DFT results

ZnTe, doped with 10^17.4 cm⁻³ Li, grown at 420 °C with anion share 0.2
functional: VASP (PBEsol with hybrid band edges)
remark: in holes, at the solubility limit
log10 of the doping limit per cubic centimeter: 14.55

silicon-doped BP with a dopant concentration of 10^18.54 cm⁻³, annealed at 700 °C after growth at 1100 °C, an anion share of 0 and a hydrogen partial pressure of 10^−1 bar
functional: our DFT code (r2SCAN)
remark: in holes, at the solubility limit
log10 of the doping limit per cubic centimeter: 19.48

Si, doped with 10^17.3 cm⁻³ Zn and 10^16 cm⁻³ P, grown at 1200 °C with 10^−4 bar of hydrogen, annealed at 600 °C
functional: our DFT code (r2SCAN)
remark: in holes, at the solubility limit
log10 of the doping limit per cubic centimeter: 17.35

zinc-doped GaAs with a dopant concentration of 10^18 cm⁻³, grown at 520 °C and anion share 0.5
functional: VASP (PBEsol)
remark: in holes, at the solubility limit
log10 of the doping limit per cubic centimeter: 20.31

SiC (polytype 4H, dopant Al, dopant concentration 10^20.2/cm³, growth temp. 1600 °C, anion share 1)
functional: VASP (PBEsol with hybrid band edges)
remark: in holes, at the solubility limit
log10 of the doping limit per cubic centimeter: 17.01

ZnTe grown at 1000 °C with anion share 0.31, incorporating 11% ZnSe and 10^17.62 phosphorus atoms per cm³
functional: HSE (33% exact exchange) defect energies with mass action
remark: in holes, at the solubility limit
log10 of the doping limit per cubic centimeter: 19.04

Ga-doped Si (10^19.55 cm⁻³) grown at 900 °C
functional: VASP (PBEsol)
remark: in holes, at the solubility limit
log10 of the doping limit per cubic centimeter: 19.88

beryllium-doped BAs with a dopant concentration of 10^18.78 cm⁻³, grown at 900 °C and anion share 0.2
functional: VASP (PBEsol)
remark: in holes, at the solubility limit
log10 of the doping limit per cubic centimeter: 19.87